Calculated properties

Within vdW-DF-cx, Zr₂TiSi₂ (space group P4/mbm) (remark: doubtful: it includes the strain energy of another functional's geometry) is found to have a mixing enthalpy with respect to P4/mbm Ti₃Si₂ and P4/mbm Zr₃Si₂ of -0.042 meV atom⁻¹.